DFT results

Compound & Case & Method & Remark & ⟨d$_{M}$–O⟩ for μ_3-O at the lower-E$_{vac}$ surface [Å] & Average Bader charge of 3-fold cation-coordinated oxygen at the lower-vacuum-level surface [e] & ⟨d$_{M}$–O⟩ for μ_4-O at the lower-E$_{vac}$ surface [Å] & Average Bader charge of 4-fold cation-coordinated oxygen at the lower-vacuum-level surface [e] \\
\hline
substrate-free Hf$_{0.5}$Zr$_{0.5}$O$_{2}$ film 3 cation layers thick, cut parallel to the (101) plane of the tetragonal P42/nmc crystal & orientation referred to a 3.6 × 3.6 × 5.2 Å cell, alternate Hf and Zr planes, in-plane dimensions relaxed with areas kept as cut, clean slab & r2SCAN+rVV10 & not checked against measurements & 2.14 & -1.33 & 2.19 & -1.35 \\